DFT results

formula & case & functional & remark & result \\
\hline
magnesium- and silicon-codoped wurtzite AlN, with 8.33% and 8.33% of cation sites occupied, respectively & (0001) film, 0% epitaxial strain, one Al$_{40}$Mg$_4$Si$_4$N$_{48}$ SQS supercell, single-domain state & DFT-PBEsol & the same calculation in r2SCAN+rVV10 missed its lab check & effective piezoelectric coefficient d$_{33}$,f of a clamped film along the film normal 4.70 pm/V \\
Hf$_{0.5}$Zr$_{0.5}$O$_2$:Ba (Pca2₁, 3.12% cation-site substitution, 1.56% of O sites vacant for charge balance) & (111)-oriented film, ε = -1% (biaxial), one Zr$_{16}$Hf$_{15}$BaO$_{63}$ special quasirandom structure, monodomain, x1 along the long cell axis, x3 along P referenced to fluorite & r²SCAN+rVV10 & not checked against measurements & effective piezoelectric coefficient d$_{33}$,f of a clamped film along the film normal -3.18 pm/V \\
o-Hf$_{0.5}$Zr$_{0.5}$O$_2$ (Pca2₁, polar) & (111)-oriented film, ε = -1% (biaxial), one Hf$_{16}$Zr$_{16}$O$_{64}$ special quasirandom structure, monodomain, x1 along the long cell axis, x3 along P referenced to fluorite & DFT-r2SCAN & not checked against measurements & effective piezoelectric coefficient d$_{33}$,f of a clamped film along the film normal -2.79 pm/V \\
Sn-alloyed polar Pca2₁ Hf$_{0.5}$Zr$_{0.5}$O$_2$ with Sn on 6.25% of cation sites & (001)-oriented film, ε = 0% (biaxial), one Hf$_{15}$Zr$_{15}$Sn$_2$O$_{64}$ special quasirandom structure, monodomain, x1 along the long cell axis, x3 along P referenced to fluorite & DFT (LDA) & not checked against measurements & effective piezoelectric coefficient d$_{33}$,f of a clamped film along the film normal -4.63 pm/V \\
AlN (wurtzite), Sc content 16.7% of cation sites & (0001) film, +1% epitaxial strain, one Al$_{40}$Sc$_8$N$_{48}$ SQS supercell, single-domain state & DFT (LDA) & not checked against measurements & effective piezoelectric coefficient d$_{33}$,f of a clamped film along the film normal 10.45 pm/V \\
polar orthorhombic (Pca21) Hf0.5Zr0.5O2 with Ca on 3.12% of the cation sites and compensating vacancies on 1.56% of the O sites & (001) film at +1% biaxial strain, one quasi-random Zr16Hf15CaO63 cell, single domain, axis 1 the long one and 3 along the polarization as counted from fluorite & r²SCAN+rVV10 & not checked against measurements & effective piezoelectric coefficient d$_{33}$,f of a clamped film along the film normal -4.55 pm/V \\
Hf$_{0.5}$Zr$_{0.5}$O$_2$:Gd (Pca2₁, 6.25% cation-site substitution, 1.56% of O sites vacant for charge balance) & (111)-oriented film, ε = -1% (biaxial), one Hf$_{15}$Zr$_{15}$Gd$_2$O$_{63}$ special quasirandom structure, monodomain, x1 along the long cell axis, x3 along P referenced to fluorite & DFT-PBEsol & not checked against measurements & effective piezoelectric coefficient d$_{33}$,f of a clamped film along the film normal -2.82 pm/V \\
zinc- and titanium-codoped wurtzite Al$_{0.67}$Sc$_{0.33}$N, with 8.33% and 8.33% of cation sites occupied, respectively & cell and ions relaxed to zero stress, one Al$_{24}$Sc$_{16}$Ti$_4$Zn$_4$N$_{48}$ SQS cell, single ferroelectric domain & DFT (LDA) & the same calculation in r2SCAN+rVV10 missed its lab check; functionals disagree widely & d33,f (clamped film, along c) 34.00 pm/V \\
calcium- and hafnium-codoped wurtzite AlN, with 16.7% and 16.7% of cation sites occupied, respectively & (0001) film, -2% epitaxial strain, one Al$_{32}$Ca$_8$Hf$_8$N$_{48}$ SQS supercell, single-domain state & DFT-r2SCAN & the same calculation in r2SCAN+rVV10 missed its lab check & effective piezoelectric coefficient d$_{33}$,f of a clamped film along the film normal 4.58 pm/V \\
HfO$_2$:Ca (Pca2₁, 3.12% cation-site substitution, 1.56% of O sites vacant for charge balance) & (111)-oriented film, ε = -3% (biaxial), one Hf$_{31}$CaO$_{63}$ special quasirandom structure, monodomain, x1 along the long cell axis, x3 along P referenced to fluorite & DFT-r2SCAN & not checked against measurements & effective piezoelectric coefficient d$_{33}$,f of a clamped film along the film normal -4.46 pm/V \\
HfO$_2$:Be (Pca2₁, 3.12% cation-site substitution, 1.56% of O sites vacant for charge balance) & (001)-oriented film, ε = +2% (biaxial), one Hf$_{31}$BeO$_{63}$ special quasirandom structure, monodomain, x1 along the long cell axis, x3 along P referenced to fluorite & DFT-r2SCAN & not checked against measurements & effective piezoelectric coefficient d$_{33}$,f of a clamped film along the film normal -7.60 pm/V \\
polar orthorhombic (Pca21) Hf0.5Zr0.5O2 with Y on 6.25% of the cation sites and Ta on 6.25% of the cation sites & (001) film at -2% biaxial strain, one quasi-random Hf14Zr14Y2Ta2O64 cell, single domain, axis 1 the long one and 3 along the polarization as counted from fluorite & DFT (LDA) & not checked against measurements & effective piezoelectric coefficient d$_{33}$,f of a clamped film along the film normal -2.62 pm/V \\
wurtzite AlN with Zn on 16.7% of the cation sites and Hf on 16.7% of the cation sites & (0001) film at 0% biaxial strain, one quasi-random Al32Zn8Hf8N48 cell, single domain & DFT (LDA) & the same calculation in r2SCAN+rVV10 missed its lab check & effective piezoelectric coefficient d$_{33}$,f of a clamped film along the film normal 9.08 pm/V \\
magnesium- and tantalum-codoped wurtzite AlN, with 25% and 12.5% of cation sites occupied, respectively & (0001) film, +3% epitaxial strain, one Al$_{30}$Mg$_{12}$Ta$_6$N$_{48}$ SQS supercell, single-domain state & DFT-r2SCAN & the same calculation in r2SCAN+rVV10 missed its lab check; functionals disagree widely & effective piezoelectric coefficient d$_{33}$,f of a clamped film along the film normal 22.75 pm/V \\
AlN (wurtzite), B content 16.7% of cation sites & (0001) film, +1% epitaxial strain, one Al$_{40}$B$_8$N$_{48}$ SQS supercell, single-domain state & DFT-PBEsol & the same calculation in r2SCAN+rVV10 missed its lab check & effective piezoelectric coefficient d$_{33}$,f of a clamped film along the film normal 4.69 pm/V \\
HfO$_2$:Mg (Pca2₁, 6.25% cation-site substitution, 3.12% of O sites vacant for charge balance) & (001)-oriented film, ε = +2% (biaxial), one Hf$_{30}$Mg$_2$O$_{62}$ special quasirandom structure, monodomain, x1 along the long cell axis, x3 along P referenced to fluorite & DFT (LDA) & not checked against measurements & effective piezoelectric coefficient d$_{33}$,f of a clamped film along the film normal -3.91 pm/V \\